Calculations on the cadmium strontium iridium oxide CdSr2IrO5 (#71) with PBEsol yield a density of states within about 0.2 eV of the Fermi level of 0.349 states/eV per atom.
With vdW-DF2, we obtain for FePt4Ni4 intermetallic (#139) ([100] axis strained uniaxially by -1.6%) a density of states within about 0.2 eV of the Fermi level of 0.967 states/eV per atom, a spin polarisation near the Fermi level of -20.47 % and a largest spin moment on one atom of 2.847 μB.
With BEEF-vdW, we obtain for Ir4Ru5Ni intermetallic (#123) a density of states within about 0.2 eV of the Fermi level of 1.099 states/eV per atom.
Calculations on TaIr3Al2 (P4/mmm) with TPSS yield a density of states within about 0.2 eV of the Fermi level of 0.266 states/eV per atom.
Calculations on Sb2CuTe4 (#156) (in the Sb2AgTe4 lattice) with LDA yield a density of states within about 0.2 eV of the Fermi level of 0.469 states/eV per atom.
With r2SCAN-L, we obtain for LuInSn2 intermetallic (#129) (applied [110]–[001] shear of +1.5%) a density of states within about 0.2 eV of the Fermi level of 0.432 states/eV per atom.
Calculations on Y3Ni2MnAl3 intermetallic (#189) with vdW-DF-cx yield a density of states within about 0.2 eV of the Fermi level of 0.751 states/eV per atom, a spin polarisation near the Fermi level of 11.50 % and a largest spin moment on one atom of 2.501 μB.
Calculations on CoNi3PbGe (P3m1) with r2SCAN yield a density of states within about 0.2 eV of the Fermi level of 0.611 states/eV per atom, a spin polarisation near the Fermi level of -15.37 % and a largest spin moment on one atom of 0.774 μB.
Calculations on the barium palladium oxide Ba2Pd3O5 (#65) (pressure: 15 GPa) with LAK yield a density of states within about 0.2 eV of the Fermi level of 0.442 states/eV per atom.
With SCAN+rVV10, we obtain for Co2Ag3Al3 intermetallic (#123) (pressure: 5 GPa) a density of states within about 0.2 eV of the Fermi level of 0.331 states/eV per atom, a spin polarisation near the Fermi level of -11.81 % and a largest spin moment on one atom of 1.181 μB.
Calculations on FeCu8 (I4/mmm) with r2SCAN yield a density of states within about 0.2 eV of the Fermi level of 0.534 states/eV per atom, a spin polarisation near the Fermi level of -48.58 % and a largest spin moment on one atom of 2.951 μB.
Calculations on the osmium cobalt germanide Os2CoGe (#216) with WC yield a density of states within about 0.2 eV of the Fermi level of 1.290 states/eV per atom, a mean Fermi velocity of 2.420 10⁵ m/s, a spin polarisation near the Fermi level of -33.12 % and a largest spin moment on one atom of 1.309 μB.
With PBEsol+SOC, we obtain for SrFeHgGa2 intermetallic (#123) (remark: not the ground state; doubtful) a density of states within about 0.2 eV of the Fermi level of 0.447 states/eV per atom.
Calculations on Sr4Ag3Sn (Pmm2) with HSE06 yield a density of states within about 0.2 eV of the Fermi level of 0.499 states/eV per atom.
Calculations on the strontium iridium phosphide SrIr2P2 (#139) ([110] axis strained uniaxially by -1.5%) with r2SCAN yield a density of states within about 0.2 eV of the Fermi level of 0.378 states/eV per atom, an energy relative to the unstrained cell of 3.920 meV/atom and a uniaxial stress, positive in tension of -4.648 GPa.
Calculations on TaIr (Pnma) (on the lattice of TaCo) with HSE06 yield a density of states within about 0.2 eV of the Fermi level of 0.288 states/eV per atom.
With LDA (VWN), we obtain for the zirconium niobium nitride ZrNb3N4 (#221) a density of states within about 0.2 eV of the Fermi level of 0.483 states/eV per atom.
With MS0, we obtain for the barium iridium scandium oxide Ba2IrScO6 (#225) a density of states within about 0.2 eV of the Fermi level of 0.296 states/eV per atom, a spin polarisation near the Fermi level of -93.08 % and a largest spin moment on one atom of 1.107 μB.
With PBEsol, we obtain for the vanadium nitride V3N (#187) (in the Mn3N lattice) a density of states within about 0.2 eV of the Fermi level of 1.127 states/eV per atom and a mean Fermi velocity of 2.177 10⁵ m/s.
Calculations on the palladium tin antimonide Pd4SnSb (#99) with OFR2 yield a density of states within about 0.2 eV of the Fermi level of 0.469 states/eV per atom.
With r2SCAN, we obtain for CdAu2Ga (P63/mmc) a density of states within about 0.2 eV of the Fermi level of 0.194 states/eV per atom.
With GFN1-xTB (tight binding), we obtain for Ge4Si3C (#160) (+3% biaxial strain parallel to (11-20)) a density of states within about 0.2 eV of the Fermi level of 0.139 states/eV per atom, an energy relative to the unstrained cell of 10.42 meV/atom and a mean in-plane stress, positive in tension of 2.241 GPa.
With PBEsol, we obtain for CeCu2Pb2 (I4/mmm) (remark: doubtful) a density of states within about 0.2 eV of the Fermi level of 2.178 states/eV per atom.
With r2SCAN-L, we obtain for Au2Pb5 intermetallic (#166) a density of states within about 0.2 eV of the Fermi level of 0.542 states/eV per atom.